Simulation summary

rev-vdW-DF2//r2SCAN+rVV10 run on clean (100)-oriented TiN surface, reaction [C2H5O]* + MoO2Cl2 → Cl* + [C2H5O]MoO2Cl at a full inhibitor layer of ethanol (bound by EtOH → C2H5O* + ½ H2; 6.7 per nm²), 1.78 nm² supercell (remark: not checked against measurements) finished: ΔE_TS (vs. separated reactants) = 1.21 eV, E(adsorbed products) − E(separated reactants) = 0.77 eV, ΔE, separated reactants → separated products = 0.69 eV
ωB97M-V//r2SCAN+rVV10 run on OH-terminated amorphous SiO₂ (4.1 OH nm⁻²), reaction O-H* + HfCp2Cl2 → O-Hf(C5H5)2Cl* + HCl (HfCp2Cl2 = dichlorobis(cyclopentadienyl)hafnium) at a full inhibitor layer of bis(dimethylamino)dimethylsilane (bound by SiMe2(NMe2)2 + H* → SiC4H12N* + C2H7N; 2.1 per nm²), less one molecule per cell,, 1.45 nm² supercell (remark: not checked against measurements; one patch of a glass that a learned potential made; the reference layer relaxed to a lower form; the slab has a lower form) finished: ΔE_TS (vs. separated reactants) = 0.17 eV, activation barrier from the adsorbed state = 1.15 eV, ΔE_TS = E_TS(with inhibitor) − E_TS(without inhibitor), best site on each surface = 0.61 eV, E(adsorbed products) − E(separated reactants) = -0.31 eV, ΔE, separated reactants → separated products = -0.13 eV
r2SCAN+rVV10 run on Ru(0001) (clean surface), reaction TiCl4 → TiCl3* + Cl* at a full inhibitor layer of aniline (bound by aniline → C6H6N* + ½ H2; 1.9 per nm²), less one molecule per cell,, 1.57 nm² supercell (remark: not checked against measurements; from a constrained structure, not a true saddle; other bonds change too) finished: ΔE_TS (vs. separated reactants) = -3.49 eV, ΔE_TS = E_TS(with inhibitor) − E_TS(without inhibitor), best site on each surface = -0.16 eV
optB88-vdW//r2SCAN+rVV10 run on W(110) (clean surface), reaction MoCl5 → MoCl4* + Cl* at a full inhibitor layer of C6H6 (bound by C6H6 → C6H5* + ½ H2; 2.7 per nm²), 1.48 nm² supercell (remark: not checked against measurements; the inhibitors move aside, over an unknown barrier; the top may be a constrained point on the way into the layer) finished: ΔE_TS (vs. separated reactants) = 0.05 eV, ΔE_TS = E_TS(with inhibitor) − E_TS(without inhibitor), best site on each surface = 6.04 eV
HSE06-D3(BJ)//r2SCAN+rVV10 run on OH-terminated amorphous Al₂O₃ (7.2 OH nm⁻²), reaction O-H* + HfCl4 → O-HfCl3* + HCl at a full inhibitor layer of ethanol (bound by EtOH + OH* → C2H5O* + H2O; 5.4 per nm²), 1.11 nm² supercell (remark: not checked against measurements; one patch of a glass that a learned potential made; the slab has a lower form) finished: ΔE_TS (vs. separated reactants) = 0.03 eV, activation barrier from the adsorbed state = 1.05 eV, ΔE_TS = E_TS(with inhibitor) − E_TS(without inhibitor), best site on each surface = 1.91 eV, E(adsorbed products) − E(separated reactants) = -0.03 eV, ΔE, separated reactants → separated products = -0.10 eV
optB88-vdW//r2SCAN+rVV10 run on β-Si₃N₄(0001) with mixed OH/NH termination (6.0 and 6.0 groups per nm², respectively), reaction N-H* + MoOF4 → N-MoOF3* + HF, 1.50 nm² supercell (remark: r2SCAN+rVV10 missed its lab check on barriers; a lower path may exist; the slab has a lower form) finished: ΔE_TS (vs. separated reactants) = 1.23 eV